DFT results

compound	case	functional	remark	result
the gas-phase protolysis WH2Cp2 + CH3SH → WH2(CH3S)Cp + CpH	-	r2SCAN-D4//ωB97X-D3(BJ)	the same calculation in ωB97M-V missed its lab check on transition metals' reaction enthalpies	Δ_rH(298 K) 145.8 kJ/mol
Hf₀.₅Zr₀.₅O₂ on SiO₂ (both amorphous)	Si atom (bonded to 4 O at 1.59 to 1.71 Å; 2.1 Å from the defect's centre; 1.7 Å into the amorphous SiO2 from the interface) at an O vacancy (charge +2; 0.3 Å into the amorphous Hf0.5Zr0.5O2 from the interface) in a stack	PBEsol ΔSCF on HSE06 geometries	atoms' shifts narrowly missed their lab check; one small model of the interface; includes a wider rearrangement of the stack; atoms move off their sites; the frozen core made Si's shifts 12% too large in test molecules	ΔE_B(Si 2p) referenced to the average line position inside the a-SiO₂ layer without the defect 1.31 eV; initial-state term of the Si 2p XPS chemical shift, measured from the mean peak position within the amorphous SiO₂ layer of the model without the defect 1.49 eV; final-state contribution to the Si 2p core-level shift relative to the mean line inside defect-free amorphous SiO₂ -0.18 eV